[revPBE] Pb2GeSn [P3m1, no. 156]: DOS near EF (about ±0.2 eV) = 0.226 states/eV per atom
[PBE] Ag4AsI [I4/mmm, no. 139]: DOS near EF (about ±0.2 eV) = 0.366 states/eV per atom
[PBE] Ru2IrCuAl4 [Pmmm], +1.5% biaxial strain in the (100) plane: DOS near EF (about ±0.2 eV) = 0.279 states/eV per atom, energy difference ΔE with respect to the unstrained lattice = 5.528 meV per atom, mean in-plane stress (negative in compression) = 4.637 GPa
[r²SCAN+SOC] MoReS4, two-dimensional crystal: DOS near EF (about ±0.2 eV) = 0.442 states/eV per atom
[SCAN] dyscrasite (Ag3Sb) [Pmm2, no. 25], biaxially strained by -0.5% in the (001) plane: DOS near EF (about ±0.2 eV) = 0.267 states/eV per atom
[PBE] NiAgCu2In2 [P-6m2, no. 187]: DOS near EF (about ±0.2 eV) = 0.327 states/eV per atom
[PBEsol] KTiPCl [R3m], -3% uniaxial strain along [0001]: DOS near EF (about ±0.2 eV) = 0.487 states/eV per atom, average Fermi velocity = 0.953 10⁵ m/s, spin polarisation in the vicinity of the Fermi level = 89.02 %, largest on-site spin moment = 0.683 μB, energy difference ΔE with respect to the unstrained lattice = 4.449 meV per atom, axial stress under uniaxial loading (tensile positive) = -1.946 GPa
[PBE] Pt3Pd5 [Cmm2, no. 35], biaxially strained by +1% in the (001) plane: DOS near EF (about ±0.2 eV) = 1.963 states/eV per atom